a mean-field microkinetic model on rev-vdW-DF2 (worse than guessing on published processes) predicts that thermal atomic layer deposition of iridium on the Ir(111) surface from IrCp(C2H4)2 followed by HI and then H2 (doses: 10 Pa for 2 s then 100 Pa for 10 s then 100 Pa for 10 s, with 5 s purges) (remark: this model missed its lab check; the model has no sink for the precursor's carbon, so any that stays limits growth; no growth of Ir; that may be false, as this functional puts deposition too far uphill) has a net per-cycle Ir growth at 100 °C of 0.00 atoms/nm².